Simulation summary

r²SCAN on r²SCAN+rVV10 geometries run on aminated monoclinic HfO2(001), with 3.8 bridging NH2 and 3.8 bridging OH per nm², surface Hf atom (bonded to 5 O and N, and to N of the adsorbate; 1.2 Å below the adsorbate-free surface's top heavy atom) beside intact adsorbed N2H4, coverage 0.95 per nm² (remark: the surface is metastable, as it has a lower form) finished: ground-state Bader charge of Hf = 2.60 e, net Bader charge of the core-ionized hafnium atom, core-hole charge included = 2.72 e